Q: What does DD-r²SCAN give for Ag_i in monoclinic HfO2 (space group P2_1/c) (M_tot = 1 μ_B at q = 0, M_tot = 0 μ_B at q = -1) (remark: one charge is never the lowest (negative U))?
A: The mass-weighted structural difference ΔQ = (Σ m_i ΔR_i²)^½ between charge states 0 and -1 is 5.91 amu^½ Å and the largest single-atom relaxation between charge states 0 and -1 is 0.63 angstrom.

Task: estimate the rev-vdW-DF2 result for AlH(CH3)Br dissociation into AlHBr and CH3 on the Al-terminated (110) surface of γ-TiAl.
Answer: r(Al···C) of the scissile bond in the transition structure 2.71 angstrom, transition-state imaginary-mode wavenumber with immobile slab atoms, sign dropped 64 cm^-1, net atomic Bader charges summed over the adsorbate in the transition state -1.45 e and ZPE correction to E_a,fwd -0.01 eV

Task: estimate the rev-vdW-DF2 result for the surface reaction WF2* + H* ⟶ WF* + HF* on the W(110) slab (remark: this method puts whole depositions too far uphill).
Answer: Δ_rE for separately adsorbed species 1.84 eV

Task: estimate the r²SCAN + a Boltzmann size-effect model result for ZrSi2 (space group Cmcm) ((111)-oriented single crystal, current in the (111) plane at 90° to [10-1], completely diffuse boundary scattering at the surfaces) (remark: not checked against measurements; its bulk resistivity comes from a calculation that missed its lab check).
Answer: film resistivity ρ at t = 5 nm, T = 295 K 75.0 μΩ-cm, film resistivity ρ at t = 10 nm, T = 295 K 55.0 μΩ-cm and film resistivity ρ at t = 20 nm, T = 295 K 43.9 μΩ-cm

Task: estimate the RPBE + defect scattering theory result for off-center H on Si's site in WSi2 (space group I4/mmm) (remark: not checked against measurements; only the initial slope, as a whole at.% may add far less; may not be converged with the cell's size).
Answer: orientationally averaged specific residual resistivity (dilute limit) 87.3 μΩ cm per at.%

Task: estimate the PBEsol + Boltzmann transport with a constant relaxation time result for L21 Ni2TiGa (r2SCAN lattice parameters and atomic positions) (remark: the same calculation in r2SCAN missed its lab check on Hall coefficients for a constant mean free path; the lattice has imaginary phonons at 295 K in one or more functionals; the mean Hall coefficient's sign depends on the scattering that is assumed).
Answer: ordinary R_H (295 K, B → 0) 0.495 ×10⁻¹⁰ m³/C

Task: estimate the r²SCAN (VASP) result for Sc solute atom at an Ga lattice site, coherent TB on (111), in GaP (space group F-43m) (rotation twin, q = 0).
Answer: Bader charge of Sc at the site nearest the fault plane 1.7 e, minimum Sc–P separation for the site nearest the fault plane 2.518 angstrom, off-site shift Δr(Sc) at the site closest to the fault 0.02 angstrom, QTAIM charge of Sc at a site remote from the fault 1.7 e, distance from Sc to its nearest P neighbor in the bulk-like region far from the fault 2.515 angstrom and off-center displacement of Sc far from the fault 0.01 angstrom

Q: What does DD-r²SCAN give for O_i–Si_N in β-Si3N4 (lowest-energy structure taken separately for each charge) (remark: not checked against measurements)?
A: The relaxation volume in charge state -1 with the Fermi level at the valence band maximum is 16.0 Å^3, the V_rel (q = -1, E_F = CBM) is 13.8 Å^3, the formation energy shift per percent of tensile biaxial (001) strain, q = -1, at E_F = E_V is -311 meV/%, the minimum ∂E_form/∂ε over orientations, uniaxial tension along [100] with lateral relaxation, charge state -1, Fermi level at E_v is -113 meV/% and the formation energy change per unit tensile strain under [100] uniaxial stress, highest value over orientations, q = -1, E_F at the valence band maximum is -75 meV/%.

Task: estimate the r²SCAN-D4//ωB97X-D3(BJ) result for gaseous SiH2(NHtBu)2 (name: bis(tert-butylamino)silane (BTBAS)) (remark: not checked against measurements).
Answer: vertical ionisation energy (VIE) 7.75 eV and adiabatic ionization potential 7.57 eV

Task: estimate the B2GP-PLYP-D3(BJ)//ωB97X-D3(BJ) result for the gas-phase DEA reaction SOBr + e⁻ → SBr + O⁻ (remark: not checked against measurements).
Answer: thermodynamic threshold (T = 0 K) 3.20 eV

Q: What does PBE0-D3(BJ)//ωB97X-D3(BJ) give for the gas-phase dissociative electron attachment e⁻ + Ga(MeCp) → Ga⁻ + MeCp (remark: not checked against measurements; an atom's spin-orbit lowering may be too small)?
A: The thermodynamic threshold (T = 0 K) is 3.15 eV.

Task: estimate the r²SCAN+rVV10 result for the band of the Si-I stretch of I bonded to Si (mixed with the skeletal bend at SiH2 bonded to I and O; one mode per cell) at the reacting site after the step O-H* + SiH2I2 → O-SiH2I* + HI on α-cristobalite SiO2(101) with 4.9 single silanols per nm² (1.6 nm² cell) (remark: the product may have lower forms).
Answer: avg. bond length (stretching bonds) 2.470 angstrom and Cartesian IFC between the bonded atoms in the bond direction 8.1 eV/Å²

Q: What does RPBE on rescaled r²SCAN geometries give for I trapped at a vacancy of Al in CuAl2 (space group I4/mcm) (remark: not checked against measurements; the small cell strains the interstitial, raising its energy)?
A: The log10 of the vacancy-to-host-atom ratio at which half of the iodine is trapped at 100 °C is -37.4, the log10 of the vacancy-to-host-atom ratio at which half of the iodine is trapped at 400 °C is -20.6 and the log10 of the vacancy-to-host-atom ratio at which half of the iodine is trapped at 800 °C is -12.9.

Task: estimate the optB88-vdW//rev-vdW-DF2 result for an adsorbed layer of NH2 on Al-terminated RuAl(100) (slab area 1.07 × 10⁻¹⁴ cm² per cell) (remark: not checked against measurements).
Answer: E_f per adsorbate at 0.9 nm⁻² (average, referenced to NH3(g) and H2(g)) -1.17 eV, E_f per adsorbate at 3.7 nm⁻² (average, referenced to NH3(g) and H2(g)) -1.11 eV, E_f per adsorbate at 5.6 nm⁻² (average, referenced to NH3(g) and H2(g)) -1.06 eV, E_f per adsorbate at 7.4 nm⁻² (average, referenced to NH3(g) and H2(g)) -1.01 eV, E_f per adsorbate at 12.1 nm⁻² (average, referenced to NH3(g) and H2(g)) -0.65 eV and E_f per adsorbate at 14.9 nm⁻² (average, referenced to NH3(g) and H2(g)) -0.22 eV

Task: estimate the PBEsol ΔSCF on r²SCAN geometries result for Ge on N's site in wurtzite AlN (space group P63mc) (charge -1, atom: N with 4 Al at 1.85 to 1.90 Å, 3.2 Å from the defect) (remark: such values missed their lab check).
Answer: N 1s BE shift vs. pristine crystal -0.70 eV

Task: estimate the harmonic transition-state theory on rev-vdW-DF2 result for CCN(a) → CN(a) + C(a) on a tetragonal MoSi2(112) slab terminated by Si (remark: this method missed its lab check on barriers; the surface itself rearranges).
Answer: log10 of the backward rate constant in site⁻¹ s⁻¹ at 300 °C and unit coverages 5.0